A neutral native La interstitial in trigonal IrLa₂ (#164) (supercell of 27 atoms) was studied in r2SCAN+D3(BJ), where its density of states N(E) averaged over approximately E_F ± 0.4 eV equals 0.909 states/eV per atom. Within DFT-r2SCAN, the hexagonal Sc₂TeSe(112̄0) surface (#194) (d_slab = 5.8 Å) is found to have a density of states N(E) averaged over approximately E_F ± 0.4 eV of 0.632 states/eV per atom.